First-principles data

PET-OMat-S (machine-learned potential) predicts that LiCuInGaTe4 in No. 82 has an isotropic shear modulus μ (Hill approximation) of 16.09 GPa, a polycrystalline Young's modulus (Hill) of 41.69 GPa, an elastic constant C11 of 46.60 GPa, an elastic constant C12 of 26.50 GPa, an elastic constant C13 of 27.34 GPa and an elastic constant C33 of 50.51 GPa.

SevenNet-l3i5 (machine-learned potential) predicts that KNa2AuS2 in Pnnm (remark: doubtful: it relaxed to a cell whose proportions differ from the given one's by over 8%) has an isotropic shear modulus μ (Hill approximation) of 6.98 GPa, a polycrystalline Young's modulus (Hill) of 18.72 GPa, a Voigt-Reuss-Hill Poisson ratio ν_VRH of 0.341, an isotropic aggregate V_P of 2.915 km s⁻¹, a transverse wave speed c_T in a polycrystalline solid of 1.431 km s⁻¹ and a Θ_D (elastic) of 157.4 K.

EAM (force field) predicts that TiPt2 in Cmcm has an isotropic shear modulus μ (Hill approximation) of 43.74 GPa, a polycrystalline Young's modulus (Hill) of 122.6 GPa, a Voigt-Reuss-Hill Poisson ratio ν_VRH of 0.402, an isotropic aggregate V_P of 4.165 km s⁻¹, a transverse wave speed c_T in a polycrystalline solid of 1.688 km s⁻¹ and a Θ_D (elastic) of 226.8 K.

rVV10 predicts that RbPN2 in Fd-3m has an isotropic shear modulus μ (Hill approximation) of 113.1 GPa, a polycrystalline Young's modulus (Hill) of 276.7 GPa, an elastic constant C11 of 258.6 GPa, an elastic constant C12 of 121.3 GPa and an elastic constant C44 of 158.0 GPa.

MACE-MPA-0 (machine-learned potential) predicts that Zr4Ti3NbGe4 in No. 121 has an isotropic shear modulus μ (Hill approximation) of 69.13 GPa, a polycrystalline Young's modulus (Hill) of 176.8 GPa, a highest Gamma-point phonon wavenumber of the calculated cell of 274.3 cm^-1, an alloy formation enthalpy from the P4/nmm parent compounds ZrTiGe and ZrNbGe of -6.667 meV atom⁻¹, a Voigt-Reuss-Hill Poisson ratio ν_VRH of 0.279 and an isotropic aggregate V_P of 5.774 km s⁻¹.

PET-OMat-S (machine-learned potential) predicts that Au2ZnGeTe4 in No. 82 has an isotropic shear modulus μ (Hill approximation) of 17.59 GPa, a polycrystalline Young's modulus (Hill) of 46.63 GPa, an elastic constant C11 of 60.44 GPa, an elastic constant C12 of 37.68 GPa, an elastic constant C13 of 36.99 GPa and an elastic constant C33 of 56.42 GPa.

SevenNet-l3i5 (machine-learned potential) predicts that MnBeGeSiAs4 in No. 82 has an isotropic shear modulus μ (Hill approximation) of 22.42 GPa, a polycrystalline Young's modulus (Hill) of 60.65 GPa, an elastic constant C11 of 86.77 GPa, an elastic constant C12 of 59.12 GPa, an elastic constant C13 of 57.65 GPa and an elastic constant C33 of 94.98 GPa.

HSE06+D3(BJ) predicts that CaMnAs in No. 129 (remark: doubtful) has an isotropic shear modulus μ (Hill approximation) of 51.72 GPa, a polycrystalline Young's modulus (Hill) of 123.5 GPa, an elastic constant C11 of 136.4 GPa, an elastic constant C12 of 43.15 GPa, an elastic constant C13 of 29.32 GPa and an elastic constant C33 of 129.7 GPa.

PET-OMat-S (machine-learned potential) gives BaAg2GeSSe3 in P1 an isotropic shear modulus μ (Hill approximation) of 13.73 GPa, a polycrystalline Young's modulus (Hill) of 35.88 GPa, a Voigt-Reuss-Hill Poisson ratio ν_VRH of 0.307, an isotropic aggregate V_P of 3.050 km s⁻¹, a transverse wave speed c_T in a polycrystalline solid of 1.609 km s⁻¹ and a Θ_D (elastic) of 178.1 K.

MACE-MPA-0 (machine-learned potential) gives RbNaIn2Br4 in No. 10 an isotropic shear modulus μ (Hill approximation) of 6.21 GPa, a polycrystalline Young's modulus (Hill) of 16.56 GPa, a Voigt-Reuss-Hill Poisson ratio ν_VRH of 0.335, an isotropic aggregate V_P of 2.615 km s⁻¹, a transverse wave speed c_T in a polycrystalline solid of 1.304 km s⁻¹ and a Θ_D (elastic) of 130.2 K.

GGA-PBEsol predicts that NaCaLuF6 in P3 has an isotropic shear modulus μ (Hill approximation) of 47.13 GPa, a polycrystalline Young's modulus (Hill) of 119.9 GPa, an elastic constant C11 of 145.7 GPa, an elastic constant C12 of 53.91 GPa and an elastic constant C13 of 58.85 GPa.

MACE-MPA-0 (machine-learned potential) gives Sc2BiSbO8 in No. 71 an isotropic shear modulus μ (Hill approximation) of 78.82 GPa, a polycrystalline Young's modulus (Hill) of 203.4 GPa, a Voigt-Reuss-Hill Poisson ratio ν_VRH of 0.290, an isotropic aggregate V_P of 6.713 km s⁻¹, a transverse wave speed c_T in a polycrystalline solid of 3.650 km s⁻¹ and a Θ_D (elastic) of 517.8 K.

PET-OMAD-S (machine-learned potential) predicts that In3AlSbAs3 in No. 25 has an isotropic shear modulus μ (Hill approximation) of 25.81 GPa, a polycrystalline Young's modulus (Hill) of 66.63 GPa, a Voigt-Reuss-Hill Poisson ratio ν_VRH of 0.291, a calculated Vickers hardness (empirical relation) of 3.897 GPa, an isotropic aggregate V_P of 4.080 km s⁻¹ and a transverse wave speed c_T in a polycrystalline solid of 2.216 km s⁻¹.

GGA-PBEsol gives SrRuTeO6 in No. 149 an isotropic shear modulus μ (Hill approximation) of 44.58 GPa, a polycrystalline Young's modulus (Hill) of 116.5 GPa, an elastic constant C11 of 217.8 GPa, an elastic constant C12 of 113.8 GPa, an elastic constant C13 of 56.63 GPa and an elastic constant C33 of 105.6 GPa.

PET-OMat-S (machine-learned potential) gives Co3TlAl2 in No. 123 an isotropic shear modulus μ (Hill approximation) of 62.89 GPa, a polycrystalline Young's modulus (Hill) of 164.2 GPa, an elastic constant C11 of 229.5 GPa, an elastic constant C12 of 92.94 GPa, an elastic constant C13 of 107.4 GPa and an elastic constant C33 of 195.1 GPa.

GGA-PBEsol predicts that Cd2ZnS2Te in No. 156 has an isotropic shear modulus μ (Hill approximation) of 17.69 GPa, a polycrystalline Young's modulus (Hill) of 47.86 GPa, an elastic constant C11 of 77.71 GPa, an elastic constant C12 of 39.77 GPa, an elastic constant C13 of 38.62 GPa and an elastic constant C33 of 101.1 GPa.

MACE-MPA-0 (machine-learned potential) predicts that Pb4SnTe5 in No. 139 has an isotropic shear modulus μ (Hill approximation) of 20.42 GPa, a polycrystalline Young's modulus (Hill) of 52.01 GPa, an elastic constant C11 of 64.52 GPa, an elastic constant C12 of 39.36 GPa, an elastic constant C13 of 11.12 GPa and an elastic constant C33 of 91.77 GPa.

PET-MAD-S 1.6 (machine-learned potential) gives Hf4C2AsSe in No. 187 an isotropic shear modulus μ (Hill approximation) of 120.7 GPa, a polycrystalline Young's modulus (Hill) of 289.1 GPa, an elastic constant C11 of 291.2 GPa, an elastic constant C12 of 74.37 GPa, an elastic constant C13 of 93.70 GPa and an elastic constant C33 of 332.7 GPa.

MACE-MPA-0 (machine-learned potential) predicts that BaCa3Se4 in No. 194 has an isotropic shear modulus μ (Hill approximation) of 28.19 GPa, a polycrystalline Young's modulus (Hill) of 70.10 GPa, an elastic constant C11 of 80.05 GPa, an elastic constant C12 of 28.03 GPa, an elastic constant C13 of 27.79 GPa and an elastic constant C33 of 82.73 GPa.

SevenNet-l3i5 (machine-learned potential) predicts that Nb2VFe3Ir3Ni3 in No. 2 has an isotropic shear modulus μ (Hill approximation) of 63.47 GPa, a polycrystalline Young's modulus (Hill) of 175.0 GPa, a highest Gamma-point phonon wavenumber of the calculated cell of 259.5 cm^-1, an alloy formation enthalpy from the Pmmm parent compounds VFeIrNi and NbFeIrNi of -11.28 meV atom⁻¹, a Voigt-Reuss-Hill Poisson ratio ν_VRH of 0.378 and an isotropic aggregate V_P of 5.175 km s⁻¹.

LDA predicts that LiBiCl6 in P312 has an isotropic shear modulus μ (Hill approximation) of 7.78 GPa, a polycrystalline Young's modulus (Hill) of 21.74 GPa, an elastic constant C11 of 47.44 GPa, an elastic constant C12 of 30.07 GPa, an elastic constant C13 of 29.86 GPa and an elastic constant C33 of 43.06 GPa.

PET-OMat-S (machine-learned potential) gives Zr3CoNi2Ga3 in No. 189 an isotropic shear modulus μ (Hill approximation) of 59.04 GPa, a polycrystalline Young's modulus (Hill) of 155.0 GPa, an elastic constant C11 of 215.1 GPa, an elastic constant C12 of 74.06 GPa, an elastic constant C13 of 123.7 GPa and an elastic constant C33 of 166.1 GPa.

SevenNet-l3i5 (machine-learned potential) predicts that Ca5NbO6 in C2/m has an isotropic shear modulus μ (Hill approximation) of 51.62 GPa, a polycrystalline Young's modulus (Hill) of 135.2 GPa, a Voigt-Reuss-Hill Poisson ratio ν_VRH of 0.309, an isotropic aggregate V_P of 6.857 km s⁻¹, a transverse wave speed c_T in a polycrystalline solid of 3.603 km s⁻¹ and a Θ_D (elastic) of 503.2 K.

Stillinger-Weber (force field) gives Cd5SeTe4 in No. 160 an isotropic shear modulus μ (Hill approximation) of 21.53 GPa, a polycrystalline Young's modulus (Hill) of 55.63 GPa, an elastic constant C11 of 75.51 GPa, an elastic constant C12 of 30.56 GPa, an elastic constant C13 of 27.70 GPa and an elastic constant C33 of 78.58 GPa.

PET-MAD-S 1.6 (machine-learned potential) gives AlInGa4PAs5 in Pmm2 an isotropic shear modulus μ (Hill approximation) of 38.65 GPa, a polycrystalline Young's modulus (Hill) of 96.70 GPa, a highest Gamma-point phonon wavenumber of the calculated cell of 354.9 cm^-1, an alloy formation enthalpy from the Pmm2 parent compounds In2Ga4PAs5 and Al2Ga4PAs5 of 5.041 meV atom⁻¹, a Voigt-Reuss-Hill Poisson ratio ν_VRH of 0.251 and a calculated Vickers hardness (empirical relation) of 5.835 GPa.

PET-OMat-S (machine-learned potential) predicts that IrRh2Al4 in Cmmm has an isotropic shear modulus μ (Hill approximation) of 80.58 GPa, a polycrystalline Young's modulus (Hill) of 207.6 GPa, a Voigt-Reuss-Hill Poisson ratio ν_VRH of 0.288, an isotropic aggregate V_P of 5.829 km s⁻¹, a transverse wave speed c_T in a polycrystalline solid of 3.179 km s⁻¹ and a Θ_D (elastic) of 427.6 K.

LDA predicts that InBiTe2 in No. 160 has an isotropic shear modulus μ (Hill approximation) of 17.04 GPa, a polycrystalline Young's modulus (Hill) of 43.89 GPa, an elastic constant C11 of 49.22 GPa, an elastic constant C12 of 20.49 GPa, an elastic constant C13 of 26.72 GPa and an elastic constant C33 of 71.01 GPa.

MACE-MPA-0 (machine-learned potential) gives WRuNi2 in No. 139 an isotropic shear modulus μ (Hill approximation) of 106.0 GPa, a polycrystalline Young's modulus (Hill) of 282.8 GPa, an elastic constant C11 of 361.1 GPa, an elastic constant C12 of 257.8 GPa, an elastic constant C13 of 222.2 GPa and an elastic constant C33 of 419.3 GPa.

GGA-PBEsol predicts that Cd2Sn2NAs3 in No. 5 has an isotropic shear modulus μ (Hill approximation) of 24.80 GPa, a polycrystalline Young's modulus (Hill) of 66.01 GPa, a Voigt-Reuss-Hill Poisson ratio ν_VRH of 0.331, an isotropic aggregate V_P of 4.029 km s⁻¹, a transverse wave speed c_T in a polycrystalline solid of 2.026 km s⁻¹ and a Θ_D (elastic) of 234.2 K.

MACE-MPA-0 (machine-learned potential) predicts that HfCoCuSi2 in No. 119 has an isotropic shear modulus μ (Hill approximation) of 76.71 GPa, a polycrystalline Young's modulus (Hill) of 198.8 GPa, an elastic constant C11 of 221.6 GPa, an elastic constant C12 of 114.0 GPa, an elastic constant C13 of 129.6 GPa and an elastic constant C33 of 287.1 GPa.

SevenNet-0 (machine-learned potential) gives Mg2Ni3As in No. 166 an isotropic shear modulus μ (Hill approximation) of 42.77 GPa, a polycrystalline Young's modulus (Hill) of 114.0 GPa, an elastic constant C11 of 161.2 GPa, an elastic constant C12 of 72.35 GPa, an elastic constant C13 of 86.61 GPa and an elastic constant C33 of 228.2 GPa.

PET-OMAD-S (machine-learned potential) gives MoSi2-type Ti2Pd an isotropic shear modulus μ (Hill approximation) of 48.84 GPa, a polycrystalline Young's modulus (Hill) of 131.0 GPa, an elastic constant C11 of 196.9 GPa, an elastic constant C12 of 110.2 GPa, an elastic constant C13 of 124.9 GPa and an elastic constant C33 of 141.1 GPa.